Computed values

ferroelectric orthorhombic HfO2, H_i-Al_Hf associate, charge -1, spin 1/2, about C1 symmetry, nucleus: O with 1 H at 0.98 Å, 1 Al at 1.95 Å and 2 Hf at 2.37 to 2.40 Å, 2.37 Å from the atom with the most spin / HSE06 (remark: this charge is never the stable one; the electron may be partly the host's own) / ¹⁷O isotropic hyperfine coupling constant: -38.4 MHz / ¹⁷O anisotropic hfi parameter (A∥ − a)/2: -1.10 MHz / eQV_zz/h at the ¹⁷O nucleus: -4.88 MHz / quadrupolar asymmetry parameter η_Q: 0.77 / net unpaired spin inside the atomic Voronoi polyhedron: 0.057 electrons / atomic s spin population ρ_s (PAW sphere): 0.004 electrons
a-InGaZnO (In:Ga:Zn = 1:2:1), In atom (bonded to 6 O at 2.10 to 2.39 Å), no defects, quench #8 / HSE06 on r2SCAN geometries (remark: such values missed their lab check, which had only other elements; a learned potential made the glass) / indium-115 quadrupolar coupling C_Q: -121 MHz
CaO (space group Fm-3m), (211) surface, 15.6 Å thick slab, stepped cleavage, 6.78 × 8.30 Å surface cell, Ca atom 1.00 Å below the topmost atom / r²SCAN / Bader charge: 1.47 e / d_min(Ca-O): 2.13 Å
SiCl_ad on the Si termination of tetragonal WSi2(112) already bearing O adatoms at an areal density of 12.1 nm⁻², simulation cell of 1.24 nm² in the surface plane / rev-vdW-DF2 (remark: the surface itself rearranges; the layer rearranges into a higher form than its reference, and a lower one may exist; an adsorbed state may be short-lived; may include a further rebuilding of the surface) / net QTAIM charge on the adsorbate: -0.10 e / work-function difference between the surface with and without the adsorbate: 0.19 eV / highest harmonic vibrational frequency of the adsorbate: 457 1/cm
gas-phase formation of IrH3F3 and SiH3F from IrH2F4 and SiH4 via ligand exchange / r2SCAN-D4//ωB97X-D3(BJ) (remark: not checked against measurements; a species has a lower, rearranged form; strong spin-orbit coupling is left out; a species is a high-lying quartet, not what would really form) / enthalpy change from reactants to products at 298 K: -68.3 kJ mol⁻¹
COOH* on F-precovered Ru(0001), 11.8 F nm⁻², simulation cell of 1.02 nm² in the surface plane / RPBE//rev-vdW-DF2 (remark: the same calculation in rev-vdW-DF2 missed its lab check on clean surfaces) / formation energy relative to H2O(g), CH4(g) and H2(g): 2.93 eV / ΔΔE_ads vs. clean surface (positive = weaker binding): 1.06 eV
conversion of In(OH)2(NHInF2(H2O))(H2O) into In(OH)2(NH2)(H2O) and InF3(H2O) by reaction with HF in water, undissociated solutes at 1 mol L⁻¹ in pure water, no explicit solvent molecules / DLPNO-CCSD(T)/CBS//B3LYP-D4 plus ωB97M-V/SMD solvation (remark: checked against only a few measurements; the continuum hydrates HF too weakly) / ΔG_rxn at 25 °C: -20.2 kJ mol⁻¹
hexagonal La2O3 (space group P-3m1), Hf on La's site next to Zr on La's site, charge +1, spin 1/2, about Cs symmetry, nucleus: O with 1 Zr at 2.07 Å and 3 La at 2.40 to 2.44 Å, 2.07 Å from the atom with the most spin, mean of 2 alike / PBEsol on HSE06 geometries (remark: this charge is never the stable one) / ¹⁷O isotropic hyperfine coupling constant: -0.78 MHz / ¹⁷O anisotropic hfi parameter (A∥ − a)/2: -3.67 MHz / net unpaired spin inside the atomic Voronoi polyhedron: 0.059 electrons
nitrogen vacancy with an added hydrogen atom near the interface of Al2O3 deposited on GaN(0001), 1.5 Å from the Al2O3/Ga-face GaN(0001) interface (interface 1), on the GaN side / HSE06 (remark: one site in one model; this method missed its lab check) / A_iso(69Ga) of the atom with the highest spin population, q = +1: 1001.2 MHz
single Al adatom at a square-microfacet (A-type) step on the Re(0001) surface / RPBE (remark: the same calculation in r2SCAN+rVV10 missed its lab check on metal adatoms) / adsorption energy at the step foot, relative to the free atom (negative = bound): -4.366 eV
amorphous InGaZnO4 with 6.9 OH per nm², band of the O-H stretch of hydrogen-bonded OH bonded to Ga and In (one mode per cell) at the reacting site after the step O-SiH3* + H2O → O-SiH2(OH)* + H2 (earlier: SiH3(NiPr2) binds at O-H and loses NiPr2 as HNiPr2), 1.2 nm² cell / rev-vdW-DF2 (remark: such values missed their lab check in r2SCAN+rVV10; one small patch, and a learned potential made the glass; the product may have lower forms) / harmonic normal-mode frequency: 3061 1/cm
hydrogenated amorphous silicon carbide (SiC:H) with 42% H (modelled as Si40C44H60), reaction Si-CH3 + HBr → Si-Br + CH4 of one molecule with one Si-CH3 bond, at one 1.89 Å bond picked as typical, with the attacked Si bonded to 4 C, and the leaving C to 3 H and 1 Si at angles of 111°, 111° and 112° to the bond, with the molecule beside it, before it reacts / r2SCAN+rVV10 (remark: the glass is a bond-switching model) / Bader atomic charge Q of the attacked silicon centre: 2.73 e / Bader charge q(C) of the leaving atom: -0.71 e / Bader charge on the Br atom of the molecule: -0.30 e / Bader charge of the transferred hydrogen: 0.21 e
molybdenite (MoS2) (space group P63/mmc), F_S-C_S associate, 2H polytype, at the measured lattice, charge 0, C3v symmetry, local vibrational mode: the 2nd highest of 2, 2-fold degenerate / r²SCAN / KE(defect C)/KE(mode): 0.93
Hf0.5Zr0.5O2:(Mg,Ta) in the polar Pca2₁ phase, on 6.25% and 12.5% of cation sites respectively, zero external stress, random alloy modelled by one Hf13Zr13Ta4Mg2O64 SQS / LDA (remark: not checked against measurements) / unit-cell parameter a: 5.182 Å / b: 4.967 Å / cell length c: 4.995 Å
interstitial H near the orthorhombic HfO2(100)/amorphous Al2O3 interface, 6.3 Å into the orthorhombic HfO2 from interface 2, bonded to 1 O at charge +1, bonded to 2 Hf at charge -1, Fermi level at the VBM of orthorhombic HfO2, against H2 molecules / HISS (remark: one site in one model; not checked against measurements) / E_f (q = -1): 5.93 eV
Ga dangling bond (backed by two As and one O) with Ge in place of the Ga near the interface of Al2O3 on cation-terminated In0.5Ga0.5As(001), 0.3 Å from interface 2 on the In0.5Ga0.5As side, bottom cation-terminated In0.5Ga0.5As(001) surface in contact with Al2O3 / HISS (remark: one site in one model; shallow levels aren't counted; the defect moves or rebonds away from this site) / lowest-energy charge state with the Fermi level at the In0.5Ga0.5As valence band edge: 2 e / q (E_F at In0.5Ga0.5As CBM): 0.00 e